Calculated properties

With LAK on r2SCAN geometries, we obtain for an O atom (bonded to 2 In and 2 Zn; 2.69 Å from the defect) at an O vacancy (charge +2; the missing O was bonded to 1 In and 2 Ga; nearest metals Ga at 1.9 Å, Ga at 2.2 Å, In at 2.3 Å, Zn at 2.8 Å and Zn at 2.9 Å) in InGaZnO4 with an amorphous structure (remark: such values missed their lab check; a learned potential made the glass) a nuclear quadrupole coupling constant C_Q of ¹⁷O of -2.87 MHz.